DFT results

We ran r2SCAN+rVV10 on one HCl molecule in amorphous SiO2 (low density) (at the TS, bottleneck of one cell, ring = 8 Si + 8 O, d(bottleneck center–nearest atom) = 2.35 Å in the unperturbed host, guest–host d_min = 1.83 Å for H···O) (remark: the glass is a bond-switching model; the top is approximate, as no saddle converged) and found that its harmonic wavenumber of the guest with the glass held still (highest mode) is 2730 cm-1, its harmonic wavenumber of the guest with the glass held still (2nd highest mode) is 580 cm-1, its harmonic wavenumber of the guest with the glass held still (3rd highest mode) is 360 cm-1, its harmonic wavenumber of the guest with the glass held still (4th highest mode) is 220 cm-1 and its harmonic wavenumber of the guest with the glass held still (5th highest mode) is 160 cm-1.
We ran r2SCAN with half a core hole on an O atom (neighbours Zn at 1.86 Å (which has 3 O), Ga at 1.87 Å (4 O), Ga at 1.91 Å (4 O); 2.46 Å from the defect) at an O vacancy (charge 0; the missing O was bonded to 2 Ga and 2 Zn; nearest metals Ga at 1.4 Å, Zn at 1.6 Å, Zn at 2.3 Å, Ga at 2.4 Å and Zn at 3.5 Å) in amorphous InGaZnO4 (a-InGaZnO4) (broadened by 1 eV, energy scale aligned to the experimental peak of ZnO) (remark: not checked against measurements; a learned potential made the glass) and found that its peak cross-section of the O K-edge absorption (1st of 3 peaks) is 1.16 Mb, its peak cross-section of the O K-edge absorption (2nd of 3 peaks) is 0.77 Mb and its peak cross-section of the O K-edge absorption (3rd of 3 peaks) is 0.53 Mb.
We ran rev-vdW-DF2 on the elementary step CH3C(C)CHC(CH3)CH2O* + O* → CH3C(C)CHC(CH3)CHO* + OH* on Ru(0001) (remark: not checked against measurements) and found that its reaction energy (each species adsorbed separately) is 0.38 eV.
When interstitial C in monoclinic HfO2 (P21/c) (net spin 0 μB at charge 0 and 1 μB at charge -1, in a metastable form at charge -1) is calculated with DD-r2SCAN (remark: a lower electronic state was found; one charge is never the lowest (negative U); such values missed their lab check), the relaxation energy (charge 0, from the geometry of charge -1) is 1.97 eV, the Huang Rhys factor (charge 0, from the geometry of charge -1) is 59, the effective phonon energy (charge 0, along the 0/-1 configuration coordinate) is 30 meV, the relaxation energy (charge -1, from the geometry of charge 0) is 1.78 eV, the Huang Rhys factor (charge -1, from the geometry of charge 0) is 58 and the effective phonon energy (charge -1, along the 0/-1 configuration coordinate) is 27 meV.